First-principles data

According to HSE06 on r²SCAN geometries, an O atom (bonded to 1 In and 3 Zn at 2.01 to 2.30 Å) in InGaZnO4 (amorphous) (pristine, quenched model 7) (remark: such values missed their lab check; a learned potential made the glass) has an electric quadrupole coupling constant C_Q of the O-17 nucleus of 3.10 MHz.